Calculated properties

| Formula | Case | Theory | Remark | Energy change from the stoichiometric interface, relative to H$_{2}$ at 0 K, uncorrected [eV per H added] |
|---|---|---|---|---|
| Pca2_1 Hf$_{0.5}$Zr$_{0.5}$O$_{2}$(111) ferroelectric capacitor with Rh(111) electrodes under short-circuit boundary conditions | 6 cation planes thick, ordered alloy, fcc Rh strained to fit the film, abrupt single-domain model, polarization counted from cubic fluorite, with 1/2 H added for each outermost cation at its top interface, polarized toward the top interface | PBEsol on r2SCAN+rVV10 geometries | not checked against measurements; includes any change in the interface's reconstruction | -0.61 |